DFT-HSE06 predicts that MgSiAsP (I2_12_12_1, orthorhombic) has a calculated smallest direct gap of 1.89 eV and a calculated Eg (with SOC) of 1.86 eV.
Experiment gives PbO (red, P4/nmm) a formation enthalpy of -218.99 kJ/mol, or -1.1348 eV/atom (298 K). DFT-r2SCAN gives PbO (Fm-3m) (no spin) a formation energy from the elements of -1.00 eV atom⁻¹.
DFT-r2SCAN gives BaSb2Se4 (P2_1/c, monoclinic) a formation energy from the elements of -0.94 eV atom⁻¹.
r²SCAN+rVV10 gives HgInSbTe (R3m, rhombohedral) a net spin moment of 0.00 μB per atom.
DFT-r2SCAN gives K3AsSe4 (Pnma, orthorhombic) an atomic volume of 32.3 Å³ per atom.
DFT-r2SCAN predicts that Ta8Zn (I4/mmm) has a G-modulus of 55 GPa and a Young's modulus (Y) of 149 GPa.
DFT-HSE06 gives Ba2Ca2Bi2S (I4/mmm, tetragonal) a calculated electronic band gap of 0.99 eV.
DFT-r2SCAN gives Hf5N2 (C2/c, monoclinic) an atomic volume of 16.5 Å³ per atom.
DFT-r2SCAN predicts that Y2Hf2N3 (R-3m, rhombohedral) has a density of 9.14 g/cm³, a ΔE vs. competing phases of 40 meV/atom, an E_coh per atom of 6.72 eV atom⁻¹ and an electronic density of states at the Fermi level N(EF) of 0.32 per eV per atom.
r²SCANh gives BiScS2 (P21/m) a formation energy from the elements of -1.44 eV atom⁻¹.
DFT-r2SCAN predicts that a (10-12)-oriented surface of YMg2Si2 (P-3m1, trigonal) has a WF of 3.79 eV.
DFT-HSE06 predicts that MgHg2Se3 (Imm2) has a formation energy from the elements of -0.68 eV atom⁻¹.